Calculated properties

formula & symmetry & system & method & result \\
\hline
Pt & Fm-3m & open step along [11-2] on the (111) surface, unreconstructed, one layer high, from the vicinal (243) surface with terraces 8.3 Å wide, for the Pt atom with 10 neighbours within 3.32 Å & DFT-PBEsol & atomic shift from the bulk-truncated position perpendicular to the vicinal plane (positive toward the vacuum) 0.19 angstrom; average change from bulk in the lengths of bonds to neighboring atoms 0.5 %; centroid of the occupied d-projected DOS with respect to E_F -2.91 eV \\
cobalt metal & Fm-3m & kink in the close-packed type-B ledge, whose riser is a triangular microfacet, on the (111) surface, stepped and kinked (9 11 5) surface, not reconstructed, inter-kink distance = 6.1 Å, terrace width = 7.1 Å, at the Co site coordinated by 7 atoms within 2.94 Å & DFT-PBEsol & atomic shift from the bulk-truncated position perpendicular to the vicinal plane (positive toward the vacuum) -0.12 angstrom; average change from bulk in the lengths of bonds to neighboring atoms -2.4 %; centroid of the occupied d-projected DOS with respect to E_F -2.02 eV; local magnetic moment 1.79 μ_B \\
elemental rhodium & Fm-3m & kink in the close-packed type-B ledge, whose riser is a triangular microfacet, on the (111) surface, stepped and kinked (17 19 9) surface, not reconstructed, inter-kink distance = 12.0 Å, terrace width = 7.7 Å, at the Rh site coordinated by 6 atoms within 3.20 Å & DFT-PBEsol & atomic shift from the bulk-truncated position perpendicular to the vicinal plane (positive toward the vacuum) -0.15 angstrom; average change from bulk in the lengths of bonds to neighboring atoms -2.7 %; centroid of the occupied d-projected DOS with respect to E_F -2.19 eV \\